Computed values

Within r2SCAN+rVV10, a C atom (in C3H10N, which has no bond to the surface; bonded to 3 H and C) of reacted HNEtMe (turned into C3H10N (with H from the slab, with no bond to the surface)) on a-SiO2 with OH coverage of 4.1 nm⁻² (coverage 0.69 per nm²) (remark: one small patch, and a learned potential made the glass; the surface is metastable, as it has a lower form; other products may be lower) is found to have a bond length C-H of 1.09 Å, a bond length C-C of 1.52 Å and a height above the adsorbate-free surface's top heavy atom of -0.1 Å. Within r2SCAN+rVV10, a C atom (in C12H33HfN4; bonded to 2 H, N and C; C-N 1.48 Å, C-C 1.51 Å) of reacted Hf(NEtMe)4 (turned into C12H33HfN4 (with H from the slab, on O)) on Si(100)-(2×1) with every dimer capped by one OH and one H, the OH groups aligned on one side of the row (coverage 0.42 per nm²) (remark: other products may be lower) is found to have a bond length C-H of 1.09 Å and a height above the adsorbate-free surface's top heavy atom of 2.6 Å.